Computed values

Within MACE-MPA-0 (machine-learned potential), the (010) face of FeSb2 (Pnnm) (16.3 Å thin film) is found to have a surface energy σ of 0.9 J/m2.
The (100) face of NiSi2Ti (Pmn21) (5.7 Å thin film) was studied in r²SCAN+rVV10 (remark: doubtful: it includes the strain energy of another functional's geometry), where its surface energy σ equals 1.8 J/m2.
The (010) face of Ge2STe (Cm) (12.1 Å thin film) was studied in PBE, where its surface energy σ equals 0.2 J/m2.
The (110) face of HfO4Zr (I41/a) (7.1 Å thin film) was studied in MACE-MPA-0+D3(BJ) (machine-learned potential), where its surface energy σ equals 1.3 J/m2.
The (010) surface of In3Ga3Sb2As4 (Cm) (12.8 Å film) was studied in LDA (remark: doubtful: it includes the strain energy of another functional's geometry), where its surface energy σ equals 0.7 J/m2.
The (010) face of Ge2Pt (Pnnm) (15.5 Å thin film) was studied in optB86b-vdW (remark: doubtful: it includes the strain energy of another functional's geometry), where its surface energy σ equals 1.4 J/m2.
Within r2SCAN, the (010) face of IrNiSi2 (Pmc21) (17.9 Å thin film) is found to have a surface energy σ of 2.9 J/m2.
The (10-10) face of C2InV (P63mc) (8.9 Å thin film) was studied in optB88-vdW (remark: doubtful: it includes the strain energy of another functional's geometry), where its surface energy σ equals 1.7 J/m2.
Within PBE, the (10-10) face of 1T-PdTe2 (14.0 Å thin film) (remark: doubtful: it includes the strain energy of another functional's geometry) is found to have a surface energy σ of 0.3 J/m2.
The (010) face of Al3Cu2 (C2/m) (4.4 Å thin film) was studied in r2SCAN (remark: doubtful: it includes the strain energy of another functional's geometry), where its surface energy σ equals 1.3 J/m2.
The (010) face of O2Si (Pna21) (10.7 Å thin film) was studied in PBE, where its surface energy σ equals 1.9 J/m2. Experiment gives O2Si (amorphous) a mean surface energy of 0.26 J/m² (siloxane (Si-O-Si) surface).
The (100) face of Ru2TaTi (Pmma) (6.6 Å thin film) was studied in MACE-MPA-0 (machine-learned potential), where its surface energy σ equals 2.0 J/m2.
Within PET-MAD-S 1.6 (machine-learned potential), the (100) surface of Cd4HgTe5 (I-4) (15.4 Å film) is found to have a surface energy σ of 0.5 J/m2.
The (110) face of HfN2Ti (P4/mmm) (6.6 Å thin film) was studied in LDA (remark: doubtful: it includes the strain energy of another functional's geometry), where its surface energy σ equals 1.7 J/m2.
Within PBE+D3(BJ), the (110) face of Cl6CsKSn (F-43m) (3.7 Å thin film) (remark: doubtful: it includes the strain energy of another functional's geometry) is found to have a surface energy σ of 0.2 J/m2.
Within LDA, the (010) face of AuCdSn8 (C222) (5.9 Å thin film) (remark: doubtful: it includes the strain energy of another functional's geometry) is found to have a surface energy σ of 0.6 J/m2.
Within r2SCAN, the (001) face of HfN2V (Pmmn) (15.3 Å thin film) is found to have a surface energy σ of 2.6 J/m2.
Within PBE, the (11-20) face of CGe2Si3 (P3m1) (3.6 Å thin film) (remark: doubtful: it includes the strain energy of another functional's geometry) is found to have a surface energy σ of 0.4 J/m2.
The (110) face of AgGeLi2 (Fm-3m) (6.6 Å thin film) was studied in PET-OMat-S (machine-learned potential), where its surface energy σ equals 0.7 J/m2.
Within PBE+D3(BJ), the (110) face of ferroelectric NNaO2 (14.8 Å thin film) (remark: doubtful: it includes the strain energy of another functional's geometry) is found to have a surface energy σ of 0.2 J/m2.
Within PBE, the (100) face of FeB-type SiTi (6.5 Å thin film) is found to have a surface energy σ of 2.3 J/m2.
Within LDA, the (110) face of Hg2K (Imma) (4.3 Å thin film) (remark: doubtful: it includes the strain energy of another functional's geometry) is found to have a surface energy σ of 0.4 J/m2.
The (010) surface of NbWCN (Cm) (5.8 Å film) was studied in CHGNet 0.3.0 (machine-learned potential), where its surface energy σ equals 1.7 J/m2.
The (111) face of cubic Mg2Sn (3.9 Å thin film) was studied in r²SCAN+rVV10 (remark: doubtful: it includes the strain energy of another functional's geometry), where its surface energy σ equals 0.6 J/m2.